When CsLaHgCl6 in No. 163 is calculated with r2SCAN+rVV10, the La NQCC (absolute value) is 0.776 MHz, the position of the highest-frequency peak in the lanthanum NQR spectrum is 0.166 MHz, the electric field gradient Vzz at Hg is -2.46 ×10²¹ V/m², the asymmetry parameter of the electric field gradient at Hg is 0.00, the Hg NQCC (absolute value) is 23.1 MHz and the position of the highest-frequency peak in the mercury NQR spectrum is 11.5 MHz.

We ran r2SCAN on ZnIrSbO6 in No. 102 and found that its Ir NQCC (absolute value) is 522 MHz and its position of the highest-frequency peak in the iridium NQR spectrum is 261 MHz.

We ran r2SCAN+rVV10 on CsAuSe in Cmcm and found that its Au NQCC (absolute value) is 660 MHz and its position of the highest-frequency peak in the gold NQR spectrum is 331 MHz.

When Y3NiIr in No. 12 is calculated with r2SCAN, the Ir NQCC (absolute value) is 363 MHz and the position of the highest-frequency peak in the iridium NQR spectrum is 189 MHz.

When TiIrZn2 in No. 59 is calculated with r2SCAN, the Ir NQCC (absolute value) is 103 MHz and the position of the highest-frequency peak in the iridium NQR spectrum is 54.4 MHz.

When LaAuSn in No. 194 is calculated with r2SCAN, the Au NQCC (absolute value) is 484 MHz and the position of the highest-frequency peak in the gold NQR spectrum is 242 MHz.

When LaIrSbO in No. 129 is calculated with r2SCAN, the Ir NQCC (absolute value) is 106 MHz and the position of the highest-frequency peak in the iridium NQR spectrum is 53.1 MHz.

When CaIrZn3 in No. 129 is calculated with r2SCAN, the Ir NQCC (absolute value) is 257 MHz and the position of the highest-frequency peak in the iridium NQR spectrum is 129 MHz.

We ran r2SCAN on Ba2Pd4AuSb3 in No. 115 and found that its Au NQCC (absolute value) is 209 MHz and its position of the highest-frequency peak in the gold NQR spectrum is 104 MHz.

When MgIr2Si2 in No. 139 is calculated with r2SCAN, the Ir NQCC (absolute value) is 118 MHz and the position of the highest-frequency peak in the iridium NQR spectrum is 58.9 MHz.

When NiPtIrO6 in No. 163 is calculated with r2SCAN+U, the Ir NQCC (absolute value) is 145 MHz and the position of the highest-frequency peak in the iridium NQR spectrum is 72.7 MHz.

We ran r2SCAN on La2IrPt3Al4 in P-4m2 and found that its Ir NQCC (absolute value) is 156 MHz and its position of the highest-frequency peak in the iridium NQR spectrum is 78.1 MHz.